DFT results

We ran r²SCAN on amorphous Ta51Ni49 (remark: a learned potential made the glass; this method failed its lab check) and found that its total thermal conductivity κ_tot at 100 K is 2.02 W m-1 K-1, its total thermal conductivity κ_tot at 150 K is 2.86 W m-1 K-1, its total thermal conductivity κ_tot at 200 K is 3.66 W m-1 K-1, its total thermal conductivity κ_tot at 250 K is 4.45 W m-1 K-1, its total thermal conductivity κ_tot at 400 K is 6.81 W m-1 K-1 and its total thermal conductivity κ_tot at 500 K is 8.40 W m-1 K-1.
We ran r²SCAN on amorphous Cu70Zr18Si12 (remark: a learned potential made the glass; this method failed its lab check) and found that its total thermal conductivity κ_tot at 100 K is 2.04 W m-1 K-1, its total thermal conductivity κ_tot at 150 K is 2.88 W m-1 K-1, its total thermal conductivity κ_tot at 200 K is 3.66 W m-1 K-1, its total thermal conductivity κ_tot at 250 K is 4.43 W m-1 K-1, its total thermal conductivity κ_tot at 400 K is 6.71 W m-1 K-1 and its total thermal conductivity κ_tot at 500 K is 8.24 W m-1 K-1.
When Ni–W–B glass (50 at.% Ni, 10 at.% W and 40 at.% B) is calculated with r²SCAN (remark: a learned potential made the glass; this method failed its lab check), the total thermal conductivity κ_tot at 100 K is 1.83 W m-1 K-1, the total thermal conductivity κ_tot at 150 K is 2.61 W m-1 K-1, the total thermal conductivity κ_tot at 200 K is 3.33 W m-1 K-1, the total thermal conductivity κ_tot at 250 K is 4.03 W m-1 K-1, the total thermal conductivity κ_tot at 400 K is 6.14 W m-1 K-1 and the total thermal conductivity κ_tot at 500 K is 7.55 W m-1 K-1.
We ran r²SCAN on glassy W₀.₇₄Pt₀.₀₈P₀.₁₈ (remark: a learned potential made the glass; this method failed its lab check) and found that its total thermal conductivity κ_tot at 100 K is 1.92 W m-1 K-1, its total thermal conductivity κ_tot at 150 K is 2.72 W m-1 K-1, its total thermal conductivity κ_tot at 200 K is 3.49 W m-1 K-1, its total thermal conductivity κ_tot at 250 K is 4.24 W m-1 K-1, its total thermal conductivity κ_tot at 400 K is 6.52 W m-1 K-1 and its total thermal conductivity κ_tot at 500 K is 8.06 W m-1 K-1.
When amorphous Ta63Zr37 is calculated with r²SCAN (remark: a learned potential made the glass; some cells are partly ordered; this method failed its lab check), the total thermal conductivity κ_tot at 600 K is 11.2 W m-1 K-1.
We ran r²SCAN on Ta₀.₆₇N₀.₃₃ glass (remark: a learned potential made the glass; some cells are partly ordered; this method failed its lab check) and found that its total thermal conductivity κ_tot at 100 K is 1.50 W m-1 K-1, its total thermal conductivity κ_tot at 150 K is 2.09 W m-1 K-1, its total thermal conductivity κ_tot at 200 K is 2.66 W m-1 K-1, its total thermal conductivity κ_tot at 250 K is 3.23 W m-1 K-1, its total thermal conductivity κ_tot at 400 K is 4.96 W m-1 K-1 and its total thermal conductivity κ_tot at 500 K is 6.14 W m-1 K-1.
We ran r²SCAN on Zr₀.₆₅N₀.₃₅ glass (remark: a learned potential made the glass; some cells are partly ordered; this method failed its lab check) and found that its total thermal conductivity κ_tot at 600 K is 6.39 W m-1 K-1.
We ran r²SCAN on amorphous Mo46Ni27W27 (remark: a learned potential made the glass; this method failed its lab check) and found that its total thermal conductivity κ_tot at 100 K is 2.51 W m-1 K-1, its total thermal conductivity κ_tot at 150 K is 3.60 W m-1 K-1, its total thermal conductivity κ_tot at 200 K is 4.63 W m-1 K-1, its total thermal conductivity κ_tot at 250 K is 5.64 W m-1 K-1, its total thermal conductivity κ_tot at 400 K is 8.68 W m-1 K-1 and its total thermal conductivity κ_tot at 500 K is 10.7 W m-1 K-1.